DFT results

HSEsol predicts that the (1 0 1) surface plane of V3Cr2Ru (space group P4/mmm) (film 8.3 angstroms in thickness) (remark: doubtful: it includes the strain energy of another functional's geometry) has a surface energy per unit area of 3.68 J/m². HSE12s predicts that the (0 1 0) surface plane of Sc3CoCu2 (space group Cmmm) (film 6.7 angstroms in thickness) (remark: doubtful: it includes the strain energy of another functional's geometry) has a surface energy per unit area of 1.26 J/m². PBEsol gives the (1 1 0) surface plane of Zr5Ru (space group P4/mmm) (film 6.9 angstroms in thickness) a surface energy per unit area of 1.74 J/m². LDA predicts that the (1 0 0) surface plane of ordered Zr0.25Ti0.75N (space group I4/mmm) (film 10.8 angstroms in thickness) (remark: doubtful: it includes the strain energy of another functional's geometry) has a surface energy per unit area of 1.72 J/m².